| Crystal | Space group | Case | Functional | Remark | Result |
|---|---|---|---|---|---|
| the gas-phase reaction AlH2(N(CH3)2) → AlH(N(CH3)2) + H | - | - | ωB97M(2)//PBE0-D3(BJ) | not checked against measurements | Δ_rH(298 K) 361.2 kJ/mol |
| wurtzite GaN | P63mc | interstitial Ni, in its lowest form at each charge | r2SCAN | not checked against measurements | minimum principal component of the elastic dipole tensor for q = 0 (positive = expansive) 14.2 eV; middle principal value of the elastic dipole tensor P_ij at q = 0 (positive = expands the crystal) 15.3 eV; maximum eigenvalue of the elastic dipole tensor P_ij for q = 0 (positive = expansive) 19.3 eV |
| clean Mo(110) compared with amorphous SiO2 with an OH density of 4.1 nm⁻² | - | initial uptake of triethylaluminium after the inhibitor (dimethylamino)trimethylsilane (100 Pa; a layer with a one-molecule gap in each cell wherever it stays), precursor pressure at the surface 10 Pa | transition-state theory on optB88-vdW//r2SCAN+rVV10 (no better than guessing on published processes) | r2SCAN+rVV10 missed its lab check on sticking probabilities; first steps on ideal surfaces, not a film's selectivity; one patch of a glass that a learned potential made; the slab has a lower form; this approach missed its lab check on selectivity; uptake on Mo(110) may be too high; uptake on SiO2 may be too high | log10 uptake rate on Mo(110) minus log10 uptake rate on SiO2 at 150 °C 0.7; log10 uptake rate on Mo(110) minus log10 uptake rate on SiO2 at 250 °C 1.7 |
| Ta-terminated B1 TaN(111) in contact with fcc copper (111) | - | layers listed bottom to top, 9:13 commensurate supercell, up to 1.2% strain, close-packed directions misaligned by 14° between successive crystals | r2SCAN | an idealized interface | interlayer spacing (between the lower TaN and the upper Cu) 2.20 Å; minimum N–Cu separation between the underlying TaN and the overlying Cu 3.50 Å; minimum Ta–Cu separation between the underlying TaN and the overlying Cu 2.48 Å |